First-principles data

## Mn3P in I-4
HSE06 hybrid DFT results
average DOS within approximately ±0.4 eV of the Fermi level: 0.342 states/eV per atom
near-EF spin polarization: -7.20 %
largest local magnetic moment (spin contribution): 3.281 μ_B

## trigonal Ni₂Pd₅Si₂Ge₂ in P3m1, No. 156
r2SCAN meta-GGA results
average DOS within approximately ±0.4 eV of the Fermi level: 0.352 states/eV per atom

## triclinic AgC₂S₂O₆F₆ in P1̄, No. 2
PBEsol+D3(BJ) results
average DOS within approximately ±0.4 eV of the Fermi level: 0.142 states/eV per atom

## orthorhombic AlCu₅Ni₆ in Immm, No. 71, uniaxial strain ∥ [010]: +1%
r2SCAN meta-GGA results
average DOS within approximately ±0.4 eV of the Fermi level: 1.003 states/eV per atom
energy relative to the unstrained structure: 0.222 meV atom⁻¹
uniaxial stress (+ tensile, − compressive): 0.691 GPa

## monoclinic PdRhCoY₄ in P2/m, No. 10
HSEsol+SOC results
average DOS within approximately ±0.4 eV of the Fermi level: 0.413 states/eV per atom

## monoclinic In₂Zr₃S₆ in C2/m, No. 12, biaxially strained by -2.25% in the (010) plane
r2SCAN meta-GGA results
average DOS within approximately ±0.4 eV of the Fermi level: 0.372 states/eV per atom
energy relative to the unstrained structure: 7.622 meV atom⁻¹
average in-plane normal stress (+ tensile, − compressive): -2.285 GPa

## monoclinic Pt₂VSnSe₈ in P2/m, No. 10
HSE06 hybrid DFT results
average DOS within approximately ±0.4 eV of the Fermi level: 0.214 states/eV per atom
near-EF spin polarization: 32.76 %
largest local magnetic moment (spin contribution): 1.846 μ_B

## Y6CP2S3 in C2/m
vdW-DF-C09 results
average DOS within approximately ±0.4 eV of the Fermi level: 0.258 states/eV per atom

## HfZr2NbSe8 in I4/mmm
mBEEF results
average DOS within approximately ±0.4 eV of the Fermi level: 0.575 states/eV per atom

## monoclinic HfSc₅N₆ in C2/m, No. 12
SCAN results
average DOS within approximately ±0.4 eV of the Fermi level: 0.122 states/eV per atom

## monoclinic Ga₆Zn₆Mn in C2/m, No. 12
r2SCAN meta-GGA results
average DOS within approximately ±0.4 eV of the Fermi level: 0.350 states/eV per atom
near-EF spin polarization: -19.25 %
largest local magnetic moment (spin contribution): 3.368 μ_B

## tetragonal Pt₈Sc₂As in P4/mmm, No. 123
TPSS results
average DOS within approximately ±0.4 eV of the Fermi level: 0.402 states/eV per atom

## tetragonal GaInIr₂Fe₂Hf₂ in P4̄m2, No. 115, same cell size and shape as Hf₂Fe₂Ir₂AlGa
DFT (PBEsol) results
average DOS within approximately ±0.4 eV of the Fermi level: 0.339 states/eV per atom

## γ-Ti₃O₅, uniaxial strain ∥ [100]: -3.6%
r2SCAN meta-GGA results
average DOS within approximately ±0.4 eV of the Fermi level: 0.629 states/eV per atom
energy relative to the unstrained structure: 7.065 meV atom⁻¹
uniaxial stress (+ tensile, − compressive): -5.479 GPa

## rhombohedral DyPo in R3̄m, No. 166
r2SCAN meta-GGA results
average DOS within approximately ±0.4 eV of the Fermi level: 2.186 states/eV per atom
largest local magnetic moment (spin contribution): 4.259 μ_B

## tetragonal Ni₉PdFeMn in P4mm, No. 99
r2SCAN meta-GGA results
average DOS within approximately ±0.4 eV of the Fermi level: 0.789 states/eV per atom
near-EF spin polarization: -58.75 %
largest local magnetic moment (spin contribution): 3.601 μ_B